Simulation summary

r2SCAN+rVV10 gives ordered K$_{0.5}$Na$_{0.5}$F in Fd-3m, no. 227 a net magnetic moment μ of 0.00 Bohr magnetons per atom.